Computed values

PBEsol predicts that W2MoGeC4 in P3m1 (-1% biaxial strain in the (11-20) plane) has a density of states within about 0.2 eV of the Fermi level of 0.500 states/eV per atom, an energy relative to the unstrained cell of 2.459 meV/atom and a mean in-plane stress, positive in tension of -3.367 GPa.
HSEsol+SOC predicts that LaLi<sub>4</sub>Ag<sub>2</sub> in I4/mmm has a calculated band gap of 0.00 eV.
HSEsol gives MgAg<sub>2</sub>SnSe<sub>4</sub> in I-42m (biaxial ε<sub>∥</sub> = +1%, (100) plane) a calculated band gap of 0.95 eV.
r²SCAN predicts that Ga<sub>3</sub>AlSbP<sub>3</sub> in Pm has a calculated smallest direct gap of 0.666 eV.